First-principles data

SOGGA predicts that TaTiVO6 (space group P4_2nm) has a total magnetic moment per atom of 0.22 μ_B/atom.
PBEsol predicts that CuPdCo4 (space group P-6) (with the lattice vectors of Co4NiCu) has a total magnetic moment per atom of 1.14 μ_B/atom.
HSEsol gives RuCo4Ir3 (space group Cm) a total magnetic moment per atom of 1.23 μ_B/atom.
PBEsol predicts that Pt7Mn3 (space group C2/m) (uniaxial strain ε = -3% along [010]) has a total magnetic moment per atom of 1.21 μ_B/atom.
PBEsol gives KMnVF6 (space group P312) a total magnetic moment per atom of 0.78 μ_B/atom.
HSE06 predicts that Al4Ni2Mn (space group R-3m) has a total magnetic moment per atom of 0.51 μ_B/atom.
PBEsol predicts that CoRh2Al2 (space group I4/mmm) has a total magnetic moment per atom of 0.46 μ_B/atom.
r2SCAN+SOC predicts that InNi2U2 (space group P4/mbm) has a total magnetic moment per atom of 0.72 μ_B/atom.